Task: estimate the RPBE result for F solute atom at the [1-10]-axis Σ3 symmetric tilt CSL boundary on the (111) plane of bcc Mo (one solute per 0.69 nm² of boundary area) (remark: the same calculation in r2SCAN missed its lab check).
Answer: energy change on moving the solute from a substitutional site in bulk Mo to the most stable segregation site -2.07 eV

Q: What does HSE06 give for LuIrGe (Pnma) (r2SCAN structure, axes b < a < c)?
A: The specific Sharvin conductance, (001) plane is 0.147 ×10¹⁵ S/m², the specific Sharvin conductance, (100) plane is 0.123 ×10¹⁵ S/m², the specific Sharvin conductance, (010) plane is 0.158 ×10¹⁵ S/m², the specific Sharvin conductance, (110) plane is 0.148 ×10¹⁵ S/m², the specific Sharvin conductance, (101) plane is 0.143 ×10¹⁵ S/m² and the specific Sharvin conductance, (011) plane is 0.166 ×10¹⁵ S/m².

Task: estimate the optB88-vdW//r2SCAN+rVV10 result for the reaction O-[C3H9Si]* + HfCl4 → O-HfCl3* + [C3H9Si]Cl at a full inhibitor layer of (dimethylamino)trimethylsilane (bound by SiMe3(NMe2) + H* → SiC3H9* + C2H7N; 3.0 per nm²) on hydroxylated m-ZrO2(-111) with 4.5 × 10¹⁴ bridging OH/cm² (in-plane cell area 1.33 nm²) (remark: not checked against measurements).
Answer: reaction energy from the separated reactants to the adsorbed products -0.52 eV and E(separated products) − E(separated reactants) -0.73 eV

Task: estimate the CCSD(T)//ωB97X-D3(BJ) result for electron-impact cracking of Ru(O)H gas to RuH⁺ + O + 2e⁻ (remark: not checked against measurements; a large triples correction; a ground state's spin is unsure).
Answer: reaction threshold energy from thermochemistry at 0 K 13.14 eV

Q: What does r2SCAN + T-matrix and Boltzmann transport give for As on Al's site in wurtzite AlN (P63mc) (charge -2, As relaxed off the site, no free-carrier scattering, 1e20 defects/cm³, averaged over directions) (remark: this method missed its lab check on dopants that give free carriers; the defect's scattering is probably a little low)?
A: The phonon thermal conductivity at 300 K with mean free paths limited to 20 nm by boundary scattering is 23.9 W/(m·K), the phonon thermal conductivity at 300 K with mean free paths limited to 100 nm by boundary scattering is 41.6 W/(m·K) and the phonon thermal conductivity at 300 K with mean free paths limited to 1000 nm by boundary scattering is 58.0 W/(m·K).

Q: What does r2SCAN give for Sr on Hf's site next to interstitial H in monoclinic HfO2 (P21/c) (charge -1, C1 symmetry, local vibrational mode: the 2nd highest of 2, a bend or wag of H across its bond to O)?
A: The harmonic vibrational wavenumber is 883 cm^-1 and the harmonic vibrational frequency with ¹⁸O substituted for ¹⁶O at an O site 0.97 Å from the defect H atom is 880 cm^-1.

Task: estimate the optB88-vdW//rev-vdW-DF2 result for AlCl3 adsorbed on Al-terminated Al3Ti(110) (remark: the same calculation in rev-vdW-DF2 missed its lab check).
Answer: E_ad (negative = bound) -2.05 eV and ΔE_f (vs. Al(s), HCl(g), H2(g)) -5.33 eV

Task: estimate the HSE06 + transition-state theory with r2SCAN prefactors result for interstitial H in amorphous InGaZnO4 (cooled at 3 K/ps) (mean over samples) (remark: a learned potential made the glass; the activation energy is too high, to judge by measurements).
Answer: log10 of the defect diffusion coefficient in cm²/s for charge state +1 at 100 °C -17.9, log10 of the defect diffusion coefficient in cm²/s for charge state +1 at 200 °C -14.4, log10 of the defect diffusion coefficient in cm²/s for charge state +1 at 300 °C -12.1 and log10 of the defect diffusion coefficient in cm²/s for charge state +1 at 400 °C -10.5

Q: What does PBEsol at r2SCAN's lattice give for S on Si's site next to interstitial Cl in diamond cubic Si (Fd-3m) (charge +1, Cs symmetry, local vibrational mode: the only one, mainly a stretch of Si-Cl)?
A: The harmonic vibrational frequency (64-site supercell, single k-point) is 519 cm^-1.

Q: What does rev-vdW-DF2 give for the reaction Ta(CH3O)(NH)* → Ta(CH3O)* + NH* on N-terminated ε-TaN(10-11) (remark: this method puts whole depositions too far uphill)?
A: The ΔE of reaction with adsorbates at infinite separation is 0.22 eV.

Task: estimate the RPBE//rev-vdW-DF2 result for an adlayer of AlCl on Ru(0001) (1.02 nm² cell) (remark: not checked against measurements).
Answer: mean adsorption energy per adsorbate at 1.0 per nm² (negative values mean binding) -2.63 eV, mean adsorption energy per adsorbate at 7.9 per nm² (negative values mean binding) -2.79 eV and mean adsorption energy per adsorbate at 8.8 per nm² (negative values mean binding) -2.59 eV

Task: estimate the r2SCAN-D4//ωB97X-D3(BJ) result for the gas-phase reaction e + GaCl3(NH3) → NH3⁺ + GaCl3 + 2e (remark: not checked against measurements).
Answer: reaction threshold energy from thermochemistry at 0 K 11.25 eV

Task: estimate the transition-state theory on rev-vdW-DF2//r2SCAN+rVV10 result for the reaction O-H* + Ru(PhEt)(Et-chd) → O-Ru(PhEt)(Et-chd·H)* (Ru(PhEt)(Et-chd) = (1-ethyl-1,4-cyclohexadiene)(ethylbenzene)ruthenium) at a full inhibitor layer of acetic acid (bound by AcOH + OH* → C2H3O2* + H2O; 0.7 per nm²) on methylated amorphous SiO2 with 2.8 × 10¹⁴ Si-CH3/cm² and 1.4 × 10¹⁴ OH/cm² (SiOCH model) (supercell area 1.45 nm², p_gas = 10 Pa) (remark: not checked against measurements; crowded by its periodic images; one patch of a glass that a learned potential made; the product can fall back, so it assumes a further step that takes 1 s; the slab may have a lower form; with estimated vibrations).
Answer: log10 of the net rate per site in s⁻¹ at 150 °C, ignoring competing reactions -21.1, log10 of the net rate per site in s⁻¹ at 250 °C, ignoring competing reactions -20.2 and log10 of the net rate per site in s⁻¹ at 350 °C, ignoring competing reactions -19.5

Task: estimate the transition-state theory on RPBE with PBEsol's prefactor result for an isolated Co adatom on one pseudomorphic Co layer grown on Cu(111) (remark: not checked against measurements; the added element's arrangement is assumed).
Answer: site-to-site jump frequency per path along the easiest direction at 25 °C 7.1e+10 s⁻¹

Q: What does PBEsol on HSE06 geometries give for an As_N center in β-Si3N4 (charge -3, spin 1/2, on the N site with 3 Si at a mean 1.74 Å, about C1 symmetry, nucleus: Si with 3 N at 1.80 to 1.98 Å and 1 As at 2.28 Å, 2.28 Å from the atom with the most spin) (remark: this charge is never the stable one)?
A: The local spin population from Voronoi analysis is 0.105 electrons.

Task: estimate the B2GP-PLYP-D3(BJ)//ωB97X-D3(BJ) result for the gas-phase dissociative ionization e⁻ + SnCl2(NMe2) → SnCl2⁺ + NMe2 + 2 e⁻ (remark: not checked against measurements).
Answer: reaction threshold energy from thermochemistry at 0 K 11.03 eV